Simulation summary

| Compound | Space group | Functional | Remark | Energy of formation [eV/atom] |
|---|---|---|---|---|
| Co4Se4Br3Cl | P1 | SCAN+rVV10 | doubtful: it includes the strain energy of another functional's geometry | -0.59 |